Calculated properties

| compound | system | functional | remark | change in adsorption energy from the clean surface (positive if weaker) [eV] |
|---|---|---|---|---|
| CH3CHOH on Ru(0001) with preadsorbed ethylbenzene (1.3 molecules/nm²) | 1.59 nm² cell, PhEt: ethylbenzene | rev-vdW-DF2 | this method missed its lab check on clean surfaces; the clean surface's cell may differ in width | 0.19 |
| atomic O coadsorbed with acetylacetonate on Rh(111) (acac preadsorbed at 1.9 per nm²) | 1.57 nm² cell, acac: acetylacetonate | rev-vdW-DF2 | this method missed its lab check on clean surfaces; the clean surface's cell may differ in width | 0.04 |
| Mo(N(CH3)2)4 adsorbed on Mo(110) precovered with 4.6 H per nm² | A = 1.75 nm² | RPBE//rev-vdW-DF2 | the same calculation in rev-vdW-DF2 missed its lab check on clean surfaces; an adsorbed state may be short-lived | -0.06 |
| TiF4 adsorbed on the Ti-precovered Si-terminated C54-TiSi2(111) surface (17.6 Ti/nm²) | A = 1.36 nm² | rev-vdW-DF2 | this method missed its lab check on clean surfaces; the program warned about an electronic state; it binds differently on the clean surface | -4.36 |